Simulation summary

gaseous Au(N2), name: (dinitrogen)gold; ωB97M-V//ωB97X-D3(BJ); Au 6s contribution to the orbital from which the electron is removed in vertical ionisation 95 %; RMS radius of the orbital vacated by vertical ionization 1.7 Å